Calculated properties

[BEEF-vdW] orthorhombic NbTaHf2Ge2 (space group Immm, No. 71): DOS within ~0.2 eV of EF = 0.459 states/eV per atom
[HSE] Ta (space group Pm-3n): DOS within ~0.2 eV of EF = 0.345 states/eV per atom
[r²SCAN] tetragonal NiPtMo2 (space group I4/mmm, No. 139): DOS within ~0.2 eV of EF = 0.950 states/eV per atom, Fermi-surface average of vF = 3.711 10⁵ m/s, intraband plasma frequency ωp (isotropic average) = 5.619 eV, intraband plasma energy for polarisation parallel to the basal plane = 5.848 eV, c-axis Drude plasma frequency = 5.130 eV, direction-averaged resistivity scaling figure of merit (ρ0λ) = 8.452 10⁻¹⁶ Ω m²
[DFT-LDA] trigonal Pd2ZrLaSb2 (space group P-3m1, No. 164): DOS within ~0.2 eV of EF = 0.542 states/eV per atom
[HSE] orthorhombic niobium phosphide (space group Pnma, No. 62): DOS within ~0.2 eV of EF = 0.301 states/eV per atom
[MS2] tetragonal AgY2Cd (space group P4/mmm, No. 123): DOS within ~0.2 eV of EF = 0.834 states/eV per atom, Fermi-surface average of vF = 3.366 10⁵ m/s
[DFT-LDA] trigonal Ti2S (space group P-3m1, No. 164): DOS within ~0.2 eV of EF = 0.574 states/eV per atom, Fermi-surface average of vF = 2.291 10⁵ m/s
[WC] tetragonal PbIn (space group P4/mmm, No. 123), in the InSn lattice: DOS within ~0.2 eV of EF = 0.464 states/eV per atom, Fermi-surface average of vF = 11.46 10⁵ m/s
[r²SCAN] Ge4C (space group R3m): DOS within ~0.2 eV of EF = 0.093 states/eV per atom
[HSE] TiCuAg (space group I4mm): DOS within ~0.2 eV of EF = 0.290 states/eV per atom, spin polarization near the Fermi level = 29.71 %, highest spin moment of any atom = 0.582 μB
[GGA-PBEsol] cubic Sn2Cu (space group Fm-3m, No. 225), in the PdSn2 lattice (remark: doubtful): DOS within ~0.2 eV of EF = 0.510 states/eV per atom, Fermi-surface average of vF = 10.67 10⁵ m/s
[BEEF-vdW] tetragonal dihafnium silicide (space group I4/mcm, No. 140), +2.4% (001) biaxial strain (remark: doubtful): DOS within ~0.2 eV of EF = 0.357 states/eV per atom